| compound | symmetry | system | theory | harmonic mean of the directional hole effective masses [m₀] | strain energy [meV atom⁻¹] | uniaxial tensile stress (negative in compression) [GPa] |
|---|---|---|---|---|---|---|
| rhombohedral CaO8Pt3Sr | R3m, rhombohedral | -1.6% uniaxial strain along [11-20] | DFT (PBE) | 2.732 | 1.780 | -2.408 |